Computed values

Crystal	Space group	System	Functional	Density of states N(E) averaged over approximately E_F ± 0.4 eV [states/eV per atom]
SrNi2Si2N	I4/mmm, no. 139	point defect La_{Sr}, substitution level 1/5	vdW-DF	0.371